DFT (r2SCAN) gives manganese gallium germanide (Mn$_2$GaGe) (space group I4mm) a DOS near E$_F$ (about ±0.2 eV) of 0.507 states/eV per atom, a mean Fermi velocity ⟨v$_F$⟩ of 5.435 10⁵ m/s, a degree of spin polarisation around E$_F$ of -6.00 % and a maximum site-projected spin moment of 3.561 Bohr magnetons.